DFT results

Compound & Space group & Theory & Bulk modulus [GPa] \\
\hline
La4Si3 & I-43d & PET-MAD-S 1.6 (machine-learned potential) & 60 \\
Au₄Zr & I4/mmm, tetragonal & PET-OMAD-S (machine-learned potential) & 154 \\